Calculated properties

## WB2 on top of 6H-SiC(000-1)
r2SCAN with HSE06 band edges results
remark: this method failed its lab check
Ec − EF at the interface: 0.18 eV
EF − Ev at the interface: 2.72 eV

## VRh3 on top of GaAs(110)
r2SCAN with HSE06 band edges results
remark: this method failed its lab check
Ec − EF at the interface: 0.57 eV
EF − Ev at the interface: 0.66 eV

## Sn on top of BeTe(110)
r2SCAN with HSE06 band edges results
remark: this method failed a lab check: a barrier's change between two contacts on one III–V crystal; this method failed a lab check: a barrier's change between two nitrides or other such compounds on Si or Ge
Ec − EF at the interface: 1.63 eV
EF − Ev at the interface: 0.78 eV

## ZrIr3 on top of Ga2AsSb(110)
r2SCAN with HSE06 band edges results
remark: this method failed its lab check
Ec − EF at the interface: 0.02 eV
EF − Ev at the interface: 0.39 eV